Simulation summary

* free-standing (111) slab of cubic (Fm-3m) ZrO2 with 5 cation layers, with 2 H2O taken up on each face per 45 Å² cell: LDA on r2SCAN+rVV10 geometries (remark: the same calculation in r2SCAN+rVV10 missed its lab check; the film left that phase as it relaxed, and what it became depends on the search; the bare film was held to its symmetry) energy change from the bare film (per H2O taken up, negative if favorable) -1.591 eV
* a free-standing (001) film of 6 cation layers cut from polar orthorhombic (Pca21) HfO2, polar axis c, with 2 × (F⁻ added on the positive face and O replaced by F on the negative face) per 26 Å² cell, faces named by its polarization as cut: PBEsol on r2SCAN+rVV10 geometries (remark: not checked against measurements; the film left that phase as it relaxed, and what it became depends on the search; rough, as the bare film leaves this phase) energy change from the bare film (per pair of charges put on the faces, taking up HF and giving off H2O, negative if favorable) -2.697 eV
* unsupported 2-cation-layer (001) slab cleaved from ferroelectric o-Hf0.5Zr0.5O2 (Pca21), polar axis c, Hf and Zr in alternate planes, with 1 × (OH⁻ added on the positive face and H⁺ added on the negative face) per 26 Å² cell: r2SCAN on r2SCAN+rVV10 geometries (remark: not checked against measurements; it may have no barrier to the lower form; rough, as the bare film leaves this phase; only metastable) energy change from the bare film (per pair of charges put on the faces, taking up H2O, negative if favorable) -0.718 eV